Simulation summary

the reaction CH3C(CH2)(CH3)N* → CH3C(CH2)CH3* + N* on Si-terminated tetragonal WSi2(112) by rev-vdW-DF2 (remark: this method missed its lab check) -> activation energy from the adsorbed reactant 0.71 eV
pristine NiAl (110) facet, C atom (in C6H18N3Si; bonded to 3 H and N; one of 6 alike) of reacted SiH(NMe2)3 (split into C6H18N3Si (on Al and Ni) and H (on Ni)), adsorbate coverage of 1.08 per nm² by r²SCAN on r²SCAN+rVV10 geometries (remark: other products may be lower) -> atoms-in-molecules (AIM) charge on C in the ground state 0.26 e, initial-state ΔBE(C 1s) range across like atoms (max − min) 0.49 eV
Gd-doped wurtzite GaN with Gd on 33.3% of cation sites, (0001) film, equibiaxial strain -1%, one SQS realization (Ga32Gd16N48), single polarization domain by DFT-LDA (remark: not checked against measurements) -> elastic constant C11 229 GPa, elastic constant C12 128 GPa, elastic constant C13 126 GPa, elastic constant C33 237 GPa, elastic constant C44 50 GPa
regular Ge–Ge bond near the Ge(001)/GeO2 interface, 1.1 Å into the Ge from interface 1, total charge 0, reaction: Ge-Ge + H2O → Ge-OH + H-Ge by RPBE (remark: one path at one site in one model; an end point may not be fully relaxed; not checked against measurements) -> ΔE‡ (forward) 2.38 eV, reverse reaction barrier 0.71 eV, E_FS − E_IS 1.68 eV
the reaction SiI* + H* → HI* + Si* on Si-terminated PtSi(011) (axes b < a < c) by optB88-vdW//rev-vdW-DF2 (remark: not checked against measurements) -> reaction energy with each species adsorbed separately 1.73 eV
an extra Mg atom in amorphous TiO2, Fermi level at mid-gap by PBEsol on r²SCAN geometries (remark: not checked against measurements; a learned potential made the glass) -> minimum-energy charge state q 2 e
amorphous phase of InGaZnO4 (3 K/ps quench), O atom (bonded to 1 In, 2 Ga and 1 Zn; to 1 In, 1 Ga and 1 Zn without the defect; 2.47 Å from the defect) at interstitial H (charge -1; as H on metal; nearest metals In at 1.8 Å, Ga at 2.1 Å, Ga at 2.6 Å, Ga at 2.8 Å and Ga at 2.8 Å) by DFT (r2SCAN) (remark: such values missed their lab check; a learned potential made the glass; usually not the lowest form at this charge; includes a lasting rearrangement of the glass) -> NQCC C_Q for ¹⁷O 1.80 MHz, η (EFG) 0.75
Ir(111) with one fcc-bound O atom per four top-layer Ir atoms (2×2 periodicity), O atom (bonded to C and Al, and to Ir of the surface) of intact adsorbed AlMe2(OiPr), adsorbate coverage of 0.98 per nm² by RPBE ΔSCF on r²SCAN+rVV10 geometries (remark: not checked against measurements; at best metastable, as a reacted form is lower) -> core-level O 1s binding-energy shift (relative to O bonded to C and Al in gaseous AlMe2(OiPr), after adding the adsorbate-free surface's work function) -0.60 eV
amorphous InZnO_x (In/Zn = 1/1), O atom (bonded to 3 In and 1 Zn; to 2 In and 1 Zn without the defect; 3.26 Å from the defect) at an O vacancy (charge +2; the missing O was bonded to 4 In; nearest metals In at 1.8 Å, In at 2.3 Å, In at 2.7 Å, In at 2.7 Å and In at 3.4 Å) by DFT (r2SCAN) (remark: such values missed their lab check; a learned potential made the glass; the structure isn't a minimum in HSE06; includes a lasting rearrangement of the glass) -> NQCC C_Q for ¹⁷O 1.32 MHz, η (EFG) 0.25
wurtzite GaN with O on 6.25% of the anion sites and compensating vacancies on 2.08% of the cation sites, stress-free, Ga47N45O3 cell by hybrid DFT (HSE06) (remark: not checked against measurements) -> κ_⊥ (static, perpendicular to c, fixed strain) 9.05, static dielectric constant parallel to c at constant strain, ε_∥^S 10.25
the aqueous conversion of [Sc(C2H5NO2)(OH)(H2O)4]²⁺ (pentagonal bipyramidal, singlet, ligand bound by 2 carboxyl O, protonated at amine N) to [Sc(C2H5NO2)(OH)(H2O)5]²⁺ (capped octahedral, singlet, ligand bound by 1 carboxyl O, protonated at amine N), balanced by liquid water; ligand, in any protonation state: glycinate by ωB97M-V/SMD//B3LYP-D4 with no outer waters (remark: not checked against measurements) -> Gibbs energy change under standard-state conditions at 25 °C 10.5 kJ mol⁻¹
electron-impact ion-pair formation from gas-phase MgCl(NCO) yielding MgCl⁺ and NCO⁻ by CCSD(T)//ωB97X-D3(BJ) (remark: not checked against measurements) -> thermodynamic threshold energy at 0 K 8.91 eV
gas-phase dissociative electron attachment e⁻ + SnH2(OMe2) → SnH2⁻ + Me2O by CCSD(T)//ωB97X-D3(BJ) (remark: not checked against measurements) -> thermodynamic threshold energy at 0 K -0.51 eV
non-crystalline In–Ga–Zn oxide with [In]:[Ga]:[Zn] = 1:3:2, O atom (neighbours Ga at 1.86 Å (which has 3 O), Ga at 1.90 Å (4 O), In at 2.10 Å (5 O); 2.29 Å from the defect) at an O vacancy (charge +1; the missing O was bonded to 1 In, 1 Ga and 1 Zn; nearest metals Ga at 1.7 Å, Zn at 2.0 Å, In at 2.5 Å, Ga at 3.1 Å and In at 3.4 Å) by DFT (r2SCAN) (remark: a learned potential made the glass; this form is never the stable one in HSE06) -> integrated s spin density within the atom's PAW sphere 0.007 electrons, p-orbital spin population in the atom's PAW sphere 0.043 electrons
heavily doped InGaZnO4 (R3m) in which 3.1×10²¹ titanium atoms per cm³ replace 25% of the gallium atoms, non-SOC calculation, crystal with distinct Ga and Zn layers, ordered array of charge-neutral dopants, undoped lattice constants from r2SCAN by TASK on r²SCAN geometries (remark: not checked against measurements; dopant states pin the Fermi level, so the carrier count is an estimate) -> total magnetization per dopant atom 0.56 μB, on-site magnetic moment of titanium 0.50 μB, contribution of Ti's neighbours to the magnetic moment -0.06 μB
polar orthorhombic (Pca21) ZrO2 with Y on 6.25% of the cation sites and compensating vacancies on 1.56% of the O sites, (111) film at -2% biaxial strain, one quasi-random Zr30Y2O63 cell, uniform polarization reversal with the polar and spacer layers swapping roles by r²SCAN+rVV10 (remark: this method missed its lab check; real films switch at far lower fields) -> intrinsic E_c from the steepest slope of the path (forward) 8.2 MV/cm, intrinsic switching field from the maximum slope of the energy path, backward 5.4 MV/cm
silicon, silver on a lattice site neighboring hydrogen at an interstitial site, charge -1, spin 1/2, about Cs symmetry, nucleus: Si with 4 Si at 2.36 to 2.37 Å, 3.84 Å from the atom with the most spin, mean of 2 alike by r²SCAN on HSE06 geometries (remark: not fully relaxed) -> N↑ − N↓ in the atom's Voronoi cell 0.034 electrons
reaction IrCl3(OH)(g) + e⁻ → IrCl2(OH)⁺(g) + Cl⁻(g) + e⁻ by PBE0-D3(BJ)//ωB97X-D3(BJ) (remark: not checked against measurements) -> thermodynamic threshold energy at 0 K 8.01 eV
trigonal tellurium, silicon on a lattice site by DD-RSH-CAM + a hydrogenic model with r²SCAN's band mass (remark: an unsure finite-size correction; spin-orbit coupling matters here, and is left out; this method missed its lab check) -> double acceptor level (-1/-2) above E_v 0.00 eV, double acceptor level (-1/-2) below E_c 0.44 eV
copper at the Σ5 (310)[001] symmetric tilt grain boundary in fcc aluminum, solute concentration at the boundary of 1 atom/1.01 nm² by RPBE (remark: only its sign in r2SCAN was checked against measurements) -> Rice-Wang strengthening energy per solute atom (positive = strengthening, negative = embrittling), solute in its most stable site on either fracture surface 0.17 eV
vacancy-compensated Mg-doped zinc-blende Al0.75Sc0.25N (12.5% of cation sites substituted, 4.17% of N sites vacant), cell and ions relaxed to zero stress, single Al30Sc12Mg6N46 SQS cell by HSE06 on r²SCAN+rVV10 geometries (remark: not checked against measurements) -> valence-band-edge shift from the wurtzite phase, referenced to the anions -0.05 eV, E_CBM − E_CBM(wurtzite), aligned at the anions -0.37 eV
Mo(CH2CCH2)Cp(CO)2 adsorbed on Mo(321) by rev-vdW-DF2 -> C–H bond distance in the adsorbate 1.14 Å, r_max(C–O), adsorbate-internal bonds 1.42 Å
non-crystalline In–Ga–Zn oxide with [In]:[Ga]:[Zn] = 3:1:1, O atom (bonded to 3 In and 1 Zn at 2.01 to 2.47 Å), defect-free, melt-quenched sample 3 by HSE06 on r²SCAN geometries (remark: such values missed their lab check; a learned potential made the glass) -> NQCC C_Q for ¹⁷O -1.99 MHz
pristine NiSi(010) in the Pnma setting with b as the smallest lattice parameter, C atom (bonded to 3 H and C; one of 2 alike) of intact adsorbed HNEt2, adsorbate coverage of 0.89 per nm² by RPBE ΔSCF on r²SCAN+rVV10 geometries (remark: not checked against measurements; the thin slab distorts; the surface is metastable, as it has a lower form; the hole is probably overscreened in this small cell) -> core-level C 1s binding-energy shift (relative to C bonded to 3 H and C in gaseous HNEt2, after adding the adsorbate-free surface's work function) -0.52 eV